W<sub>3</sub>VS<sub>8</sub> [P-6m2]; LDA; net magnetic moment μ 0.00 μB/atom
Sr<sub>5</sub>Mn<sub>2</sub>CrO<sub>10</sub> [I4/mmm]; r2SCAN; net magnetic moment μ 0.16 μB/atom
Mn<sub>2</sub>OSe [R-3m]; r2SCAN; net magnetic moment μ 0.00 μB/atom
MnFe<sub>2</sub>Ni [C2/m]; PBEsol (remark: doubtful); net magnetic moment μ 0.50 μB/atom
hexagonal close-packed Ni; PBE; net magnetic moment μ 0.63 μB/atom [measured: Ni (fcc, Fm-3m): saturation moment per atom 0.6 μB]
NbV3S4Se4 [P3m1]; PBE+D3(BJ); net magnetic moment μ 0.22 μB/atom
NiCo<sub>2</sub>B [Pnma], (001) in-plane biaxial strain of +1.5%; optB88-vdW; net magnetic moment μ 0.58 μB/atom
Fe<sub>2</sub>CoNi [P4/mmm], +1% equibiaxial strain in (001), other strain components zero; LDA (remark: doubtful); net magnetic moment μ 1.21 μB/atom
Bi<sub>2</sub>RuFeO<sub>6</sub> [R3]; r2SCAN; net magnetic moment μ 0.41 μB/atom
CrVSe<sub>2</sub>Te<sub>2</sub> [P-6m2], (0001) in-plane biaxial strain of -1.5%; rev-vdW-DF2; net magnetic moment μ 0.16 μB/atom
Mn<sub>3</sub>Sn [P6<sub>3</sub>/mmc]; PBE; net magnetic moment μ 1.31 μB/atom
CoFe [Cmmm]; PBEsol; net magnetic moment μ 2.16 μB/atom [measured: CoFe (Pm-3m): saturation moment per atom 2.5 μB (0 K)]
Mn<sub>4</sub>H<sub>5</sub> [P-42m], lattice fixed to that of Ti<sub>4</sub>H<sub>5</sub>; LDA; net magnetic moment μ 1.41 μB/atom
HfCrSb<sub>2</sub> [P-3m1], (0001) in-plane biaxial strain of +2%; PBEsol; net magnetic moment μ 0.00 μB/atom
NaCoGe2O6 [C222]; PBE+U; net magnetic moment μ 0.00 μB/atom
Co<sub>3</sub>Ni<sub>4</sub>Cu<sub>3</sub> [P3m1]; PBEsol; net magnetic moment μ 0.69 μB/atom
SrVMn<sub>2</sub>O<sub>7</sub> [Pmmn]; PBE+U; net magnetic moment μ 0.64 μB/atom
MnFePt<sub>2</sub>Ni<sub>4</sub> [C2/m], +2.25% [001] uniaxial strain; PBEsol; net magnetic moment μ 1.22 μB/atom
BaCo<sub>2</sub>As<sub>2</sub> [I4/mmm]; PBE; net magnetic moment μ 0.17 μB/atom
NaVO<sub>2</sub> [C2/m], lattice fixed to that of NaCrO<sub>2</sub>; AM05; net magnetic moment μ 0.00 μB/atom
FeSbO<sub>4</sub> [Cmmm], +1.2% [010] uniaxial strain; r2SCAN; net magnetic moment μ 0.00 μB/atom
CaV<sub>3</sub>Rh<sub>4</sub>O<sub>12</sub> [Im-3]; PBE+U; net magnetic moment μ 0.30 μB/atom
MnNiP [P-62m]; PBEsol; net magnetic moment μ 0.74 μB/atom
Li<sub>3</sub>Mn<sub>3</sub>SbO<sub>8</sub> [C2/m], (001) in-plane biaxial strain of +1.2%; PBEsol; net magnetic moment μ 0.20 μB/atom
HfTi<sub>2</sub>VO<sub>8</sub> [Cm]; PBE+U; net magnetic moment μ 0.08 μB/atom
MnSnCl<sub>6</sub> [R3], (0001) in-plane biaxial strain of +1%; r2SCAN; net magnetic moment μ 0.62 μB/atom
Mn<sub>6</sub>AuAlC<sub>2</sub> [P4/mmm]; r2SCAN; net magnetic moment μ 1.74 μB/atom
BaCrSb<sub>2</sub> [I4/mmm], under 6 GPa; WC; net magnetic moment μ 0.00 μB/atom
TiVO<sub>4</sub> [C2/c]; PBE; net magnetic moment μ 0.17 μB/atom
NaMn<sub>2</sub>InS<sub>4</sub> [I-42m]; PBE+U; net magnetic moment μ 0.00 μB/atom
PdNi<sub>9</sub>Al<sub>2</sub> [P4/mmm]; PBE; net magnetic moment μ 0.20 μB/atom
Gd<sub>3</sub>In<sub>4</sub>Si [I4/mcm]; PBE+U; net magnetic moment μ 0.00 μB/atom